{"compound": "spinel ZnCr2S4(311) surface", "space_group": "Fd-3m, cubic", "method": "r2SCAN", "γ_surf [J/m^2]": 1.01}
{"compound": "MnCo2B2(010) surface", "space_group": "Cmmm, orthorhombic", "method": "r2SCAN", "γ_surf [J/m^2]": 1.99}
{"compound": "Sc2Ni3Si(10-10) surface", "space_group": "P6_3/mmc, hexagonal", "system": "NM calculation", "method": "r2SCAN", "γ_surf [J/m^2]": 1.99}
{"compound": "Co5Ga6(011) surface", "space_group": "Immm, orthorhombic", "method": "r2SCAN", "γ_surf [J/m^2]": 1.69}
{"compound": "CsRbCu4F12(101) surface", "space_group": "I-4m2, tetragonal", "method": "r2SCAN+rVV10", "γ_surf [J/m^2]": 0.51}
{"compound": "Mn2Ni(013) surface", "space_group": "Pnma, orthorhombic", "method": "r2SCAN", "γ_surf [J/m^2]": 1.80}
{"compound": "YScO2(10-14) surface", "space_group": "R-3m, rhombohedral", "method": "r2SCAN", "γ_surf [J/m^2]": 0.97}
{"compound": "BiGaO3(01-12) surface", "space_group": "R3c, rhombohedral", "method": "r2SCAN", "γ_surf [J/m^2]": 0.75}